DFT results

harmonic transition-state theory on rev-vdW-DF2 predicts that the surface reaction Ta(NH)I3(a) → TaNI3(a) + H(a) on the N termination of ε-TaN(10-11) (remark: this method missed its lab check on barriers; a reactant or product has no intact minimum; further bonds break past the saddle) has a 300 °C reverse rate constant per site at unit coverages, log10(k/s⁻¹) of -13.1. PW6B95-D3(BJ)//ωB97X-D3(BJ) gives the gas-phase reaction SiCl3(CH2CH2CH3) + SiH3OSiOSiH3 → SiCl(OSiH3)2(SiCl2(CH2CH2CH3)) (second reactant: a molecular model of a twofold Si, which is a silylene; surface modeled: silica) (remark: not checked against measurements) a Δ‡H at 298 K (singlet PES, referenced to separated reactants) of 42.3 kJ mol⁻¹. r2SCAN-D4//ωB97X-D3(BJ) gives the reaction MoClBr4(g) + e⁻ → MoClBr3(g) + Br⁻(g) (remark: not checked against measurements) a thermodynamic threshold (T = 0 K) of -1.90 eV. r2SCAN predicts that an O atom (bonded to 1 In, 1 Ga and 1 Zn; 2.18 Å from the defect) at an O vacancy holding two H (charge +2; as one H on metal and a hydroxyl; the missing O was bonded to 1 In and 2 Ga; nearest metals Ga at 1.9 Å, Ga at 2.1 Å, In at 2.3 Å, Zn at 2.9 Å and Zn at 3.1 Å) in amorphous InGaZnO4 (remark: such values missed their lab check; a learned potential made the glass; includes a lasting rearrangement of the glass) has an electric quadrupole coupling constant C_Q of the O-17 nucleus of 3.52 MHz and a quadrupolar asymmetry parameter ηQ of 0.21. LC-ωPBE-D3(BJ)/SMD//B3LYP-D4 gives the aqueous oxidation of the Si-Ge bond of Si(GeH3)3-GeH3 (a cluster model of SiGe) by peracetic acid (3 further explicit waters, etchant at 1 mol/L, one-step oxidation) (remark: this method missed its lab check) a Gibbs free energy of the reactant complex relative to the separated reactants at 25 °C of 18.2 kJ mol⁻¹, a Gibbs energy of the transition state relative to the separated reactants (Si-O forms, Ge-O forms, Si-Ge breaks, O-O breaks and H transfer, 25 °C) of 152.2 kJ/mol and a relative free energy of the product complex (PC) at 25 °C, with the sum of the isolated reactants set to zero of -375.9 kJ mol⁻¹. r2SCAN gives As substituting for Si at the Σ5 (001) twist grain boundary in diamond-cubic Si (substituting for Si 2.9 Å from the boundary plane, charge 0, one solute atom per 1.48 nm²) (remark: not checked against measurements; a carrier is delocalized, so it depends on the cell's size) an energy of the segregated solute minus that of the solute on a substitutional site in bulk Si of -0.20 eV. r2SCAN+rVV10 gives orthorhombic Pca2₁ HfO2 ((101) film at +3% biaxial strain, single domain, axis 1 the long one and 3 along the polarization as counted from fluorite) (remark: not checked against measurements; functionals disagree widely) an e33 of -2.07 C/m2. RPBE predicts that W at the Σ11 (113)[1-10] symmetric tilt grain boundary in bcc Mo (1.01 solute atoms per nm²) (remark: the same calculation in r2SCAN missed its lab check; the solute's site lies off the boundary plane) has a strongest-binding-site segregation energy, relative to the most stable site in bulk Mo (negative if bound) of 0.01 eV. r2SCAN ΔSCF on r2SCAN+rVV10 geometries gives an O atom (bonded to H and C, and to W of the surface) of intact adsorbed BuOH on W(110) (clean surface) (coverage 0.88 per nm²) (remark: not checked against measurements) a core-level O 1s binding-energy shift (relative to O bonded to H and C in gaseous BuOH, after adding the adsorbate-free surface's work function) of -0.21 eV, an initial-state part of the O 1s shift (relative to O bonded to H and C in gaseous BuOH, after adding the adsorbate-free surface's work function) of 3.02 eV and a final-state (screening) part of the O 1s shift (relative to O bonded to H and C in gaseous BuOH, after adding the adsorbate-free surface's work function) of -3.23 eV. ωB97M-V//ωB97X-D3(BJ) predicts that the gas-phase dissociation GaCl2(NEtMe) → GaCl2 + NEtMe (remark: not checked against measurements) has a 0 K bond dissociation energy of 3.10 eV. PBE0-D3(BJ) gives gaseous In(tfac) (tfac: trifluoroacetylacetonato) a minimum In-O distance from the central atom to a ligand of 2.259 Å, a longest In-O bond length, centre to ligand of 2.265 Å, an intrinsic atomic orbital (IAO) charge of the central In atom of 0.54 e and a QTAIM charge on the central In of 0.78 e. HISS + transition-state theory with a kT/h prefactor predicts that normal Ga-O bond near the interface of a-Al2O3 on a-In3GaZn2O8 (0.4 Å into the amorphous Al2O3 from interface 1, total charge 0, reaction: Ga-O + H2O → Ga-OH + H-O) (remark: one path at one site in one model; not checked against measurements) has a common logarithm of the forward rate coefficient in s⁻¹, with zero-point correction, at 125 °C of 4.0 and a common logarithm of the forward rate coefficient in s⁻¹, with zero-point correction, at 400 °C of 7.9. r2SCAN + a Boltzmann size-effect model predicts that TiB [Pnma] ((001) top surface, current in that plane and perpendicular to [010], single crystal with fully diffuse surfaces) (remark: not checked against measurements; its bulk resistivity comes from a calculation that missed its lab check) has an electrical resistivity at T = 295 K for a square cross-section interconnect line with 5 nm width of 68.6 micro-ohm cm, an electrical resistivity at T = 295 K for a square cross-section interconnect line with 10 nm width of 46.5 micro-ohm cm and an electrical resistivity at T = 295 K for a square cross-section interconnect line with 20 nm width of 35.6 micro-ohm cm. CCSD(T)//ωB97X-D3(BJ) predicts that the neutral H loss channel in DEA to gaseous CH2FCHF2 leaving CHF2CHF⁻ as a loosely bound complex (parent molecule: 1,1,2-trifluoroethane) (remark: not checked against measurements) has a thermodynamic threshold (T = 0 K) of 2.39 eV. rev-vdW-DF2 gives Ti(C2H5)Cl3* → TiCl3* + C2H5* on the Al-terminated γ-TiAl (110) surface (remark: this method missed its lab check) an activation energy from the adsorbed reactant of 0.67 eV. r2SCAN+rVV10 gives the band of the antisymmetric Si-O stretch of O bonded to two Si (one mode per cell) at the reacting site after the step O-H* + SiH2I2 → O-SiH2I* + HI on SiO2 (amorphous, surface OH: 4.1 nm⁻²) (1.5 nm² cell) (remark: such values missed their lab check in r2SCAN+rVV10; one small patch, and a learned potential made the glass; the product may have lower forms) an ω_harm of 1141 cm-1 and a harmonic frequency ω of the deuterated analog (D for H) of 1136 cm-1. LAK on r2SCAN geometries predicts that an O atom (bonded to 1 In and 2 Ga; 2.94 Å from the defect) at an O vacancy holding one H (charge -1; as H on metal; the missing O was bonded to 2 In and 2 Zn; nearest metals In at 2.1 Å, Zn at 2.2 Å, Zn at 2.3 Å, In at 2.4 Å and In at 2.8 Å) in a-InGaZnO (In:Ga:Zn = 4:2:3) (remark: such values missed their lab check; a learned potential made the glass; it may ionize in a larger cell; metals trap two of the electrons, and in HSE06 such forms are almost never as stable as charge +1) has an electric quadrupole coupling constant C_Q of the O-17 nucleus of 5.80 MHz. HSE06 ΔSCF on r2SCAN geometries gives the O vacancy next to substitutional C on the Al site in α-Al2O3 (charge +3, atom: O with 1 C at 1.29 Å and 2 Al at 2.00 to 2.01 Å, 1.3 Å from the defect) (remark: such values missed their lab check) a ΔEB(O 1s) relative to the perfect crystal of 3.56 eV. HSE06 gives a P interstitial in rhombohedral YOF [R-3m] (remark: this charge state isn't settled) a closest phosphorus–oxygen distance, charge state +5 of 1.53 Å, a closest phosphorus–oxygen distance, charge state +3 of 1.60 Å, a closest phosphorus–oxygen distance, charge state +1 of 1.68 Å, a closest phosphorus–oxygen distance, charge state -1 of 1.70 Å and a closest phosphorus–yttrium distance, charge state -3 of 2.46 Å. r2SCAN with semicore states gives an O atom (bonded to 2 In and 1 Ga at 1.93 to 2.13 Å) in non-crystalline In-Ga oxide of metal composition In:Ga = 2:1 (defect-free, quenched sample 1) (remark: such values missed their lab check; a learned potential made the glass) an electric quadrupole coupling constant C_Q of the O-17 nucleus of 5.42 MHz. r2SCAN+rVV10 gives In-substituted Al0.67Sc0.33N in the layered hexagonal phase, kept flat, with In at 8.33% cation-site occupancy (stress-free, one quasi-random Al28Sc16In4N48 cell) an effective coordination number of N of 4.5 and an average bond distance of N to its bonded neighbors of 2.033 Å. HSE06 on r2SCAN+rVV10 geometries predicts that polar orthorhombic (Pca21) HfO2 with Mg on 3.12% of the cation sites and compensating vacancies on 1.56% of the O sites ((111) film at -2% biaxial strain, one quasi-random Hf31MgO63 cell, uniform polarization reversal with oxygen crossing the cation planes, through Pbcm) has a theoretical Eg (at the transition state) of 5.14 eV. LAK on r2SCAN geometries gives a Ga atom (bonded to 4 O; 3.71 Å from the defect) at an O vacancy (charge +2; the missing O was bonded to 3 Ga; nearest metals Ga at 2.0 Å, Ga at 2.1 Å, Ga at 2.7 Å, Ga at 3.0 Å and Ga at 3.0 Å) in amorphous Ga2O3 (remark: such values missed their lab check; a learned potential made the glass) a ⁷¹Ga QCC (C_Q) of 16.8 MHz. PBEsol predicts that rutile TiO2 with 1 Al_Ti and 1 H_i per 8-f.u. cell (lowest arrangement found, (101) film clamped to the lattice of MoO2, space group P1, the ideal rutile cell's axes) (remark: not checked against measurements; for one orientation of the dopants; undoped rutile TiO2 comes out much too soft; includes local shifts around the defects) has a polar displacement parallel to a averaged over titanium sites of 0.009 Å, an average polar displacement of Ti along b of 0.125 Å and an average polar displacement of Ti along c of 0.049 Å.